DFT results

Task: estimate the HSE06 result for the (110) face of thorium disulphide (Fm-3m) (11.7 Å film).
Answer: surface energy 0.7 J/m2

Task: estimate the HSEsol result for the (010) face of ordered Hg<sub>0.5</sub>Zn<sub>0.5</sub>S (Pmc2<sub>1</sub>) (20.7 Å film) (remark: doubtful: it includes the strain energy of another functional's geometry).
Answer: surface energy 0.3 J/m2

Task: estimate the HISS result for the (100) surface of Ba2Mg6In (C2/m) (10.6 Å film) (remark: doubtful: it includes the strain energy of another functional's geometry).
Answer: surface energy 0.5 J/m2

Task: estimate the HSE06 result for the (11-20) face of Pt<sub>2</sub>Ga<sub>2</sub>Al (P-3m1) (12.7 Å film) (remark: doubtful: it includes the strain energy of another functional's geometry).
Answer: surface energy 1.3 J/m2

Task: estimate the PBEsol result for the (110) face of In<sub>6</sub>PSb<sub>5</sub> (C2/m) (7.9 Å film).
Answer: surface energy 0.3 J/m2

Task: estimate the r²SCAN result for the (100) surface of La3Ni7Cu2 (C2/m) (8.2 Å film).
Answer: surface energy 1.4 J/m2

Task: estimate the r²SCAN result for the (001) face of VB<sub>3</sub> (C2/m) (16.5 Å film).
Answer: surface energy 3.7 J/m2

Task: estimate the PBEsol result for the (11-20) face of Al<sub>4</sub>N<sub>2</sub>PAs (P3m1) (7.0 Å film).
Answer: surface energy 0.4 J/m2

Task: estimate the HSE06 result for the (101) face of Ti<sub>5</sub>Se<sub>4</sub> (I4/m) (9.7 Å film) (remark: doubtful: it includes the strain energy of another functional's geometry).
Answer: surface energy 1.4 J/m2

Q: What does rev-vdW-DF2 give for the (110) face of ZnGaBi (F-43m) (4.6 Å film) (remark: doubtful: it includes the strain energy of another functional's geometry)?
A: The surface energy is 0.5 J/m2.

Task: estimate the LDA result for the (11-20) face of ZnAlPS (R3m) (9.6 Å film) (remark: doubtful: it includes the strain energy of another functional's geometry).
Answer: surface energy 0.9 J/m2

Task: estimate the HSE12s result for the (10-10) face of ScCoGe (P-62m) (16.5 Å film) (remark: doubtful: it includes the strain energy of another functional's geometry).
Answer: surface energy 2.2 J/m2

Task: estimate the HSE06 result for the (010) surface of LuWO4 (P2/c) (5.5 Å film) (remark: doubtful: it includes the strain energy of another functional's geometry).
Answer: surface energy 0.8 J/m2

Q: What does SevenNet-0 (machine-learned potential) give for the (11-20) face of Hf<sub>3</sub>ZrN<sub>3</sub> (R3m) (4.8 Å film)?
A: The surface energy is 1.8 J/m2.

Task: estimate the PET-OMat-S (machine-learned potential) result for the (10-11) face of MgZn<sub>2</sub>N<sub>2</sub> (P-3m1) (10.2 Å film).
Answer: surface energy 0.8 J/m2

Q: What does r2SCAN+SOC give for the (001) face of Pb<sub>4</sub>CdS<sub>5</sub> (Immm) (10.3 Å film) (remark: doubtful: it includes the strain energy of another functional's geometry)?
A: The surface energy is 0.7 J/m2.

Q: What does PET-OMAD-S (machine-learned potential) give for the (110) face of Zr<sub>5</sub>In<sub>3</sub> (Fmmm) (7.6 Å film)?
A: The surface energy is 1.4 J/m2.

Task: estimate the PET-OMAD-S (machine-learned potential) result for the (10-10) face of cesium magnesium triiodide (P6<sub>3</sub>/mmc) (7.0 Å film).
Answer: surface energy 0.1 J/m2

Q: What does PET-OMat-S (machine-learned potential) give for the (110) face of NbV<sub>4</sub>Fe<sub>5</sub> (P4/mmm) (7.9 Å film)?
A: The surface energy is 2.5 J/m2.

Task: estimate the PBEsol result for the (100) surface of Ir2CoNi (I-4m2) (7.2 Å film).
Answer: surface energy 3.1 J/m2

Q: What does PBEsol give for the (100) surface of TiV6Mn2 (C2/m) (17.6 Å film)?
A: The surface energy is 3.4 J/m2.

Q: What does LDA give for the (110) face of TiVCrMn (F-43m) (8.2 Å film) (remark: doubtful: it includes the strain energy of another functional's geometry)?
A: The surface energy is 3.0 J/m2.

Task: estimate the r²SCAN result for the (10-10) surface of MgRuAs (P-62m) (11.6 Å film).
Answer: surface energy 1.5 J/m2

Q: What does HSE06 give for the (11-20) face of TaCoNiSi<sub>3</sub> (R3m) (7.7 Å film) (remark: doubtful: it includes the strain energy of another functional's geometry)?
A: The surface energy is 2.2 J/m2.

Q: What does PBEsol give for the (110) face of La<sub>5</sub>YAg<sub>4</sub> (P4/mmm) (5.3 Å film)?
A: The surface energy is 0.9 J/m2.

Task: estimate the PBEsol result for the (100) face of BaMgAgGe<sub>2</sub> (I-4m2) (6.8 Å film).
Answer: surface energy 1.0 J/m2

Task: estimate the BEEF-vdW result for the (10-10) face of Sr<sub>6</sub>ZnBi<sub>2</sub> (P-62m) (7.6 Å film) (remark: doubtful: it includes the strain energy of another functional's geometry).
Answer: surface energy 0.4 J/m2

Task: estimate the HISS result for the (110) surface of SrGeF6 (Fm-3m) (11.9 Å film) (remark: doubtful: it includes the strain energy of another functional's geometry).
Answer: surface energy 0.6 J/m2

Q: What does PBEsol give for the (0001) face of V<sub>3</sub>Se<sub>4</sub> (P6<sub>3</sub>/m) (8.3 Å film)?
A: The surface energy is 0.9 J/m2.

Q: What does HSE06 give for the (100) face of CaMn<sub>2</sub>NP (Cmcm) (3.6 Å film) (remark: doubtful: it includes the strain energy of another functional's geometry)?
A: The surface energy is 0.8 J/m2.

Q: What does r²SCAN give for the (100) face of imiterite (Ag<sub>2</sub>HgS<sub>2</sub>) (P2<sub>1</sub>/c) (11.6 Å film)?
A: The surface energy is 0.5 J/m2.

Task: estimate the WC result for the (110) face of MgRuIrGe (F-43m) (4.3 Å film) (remark: doubtful: it includes the strain energy of another functional's geometry).
Answer: surface energy 1.7 J/m2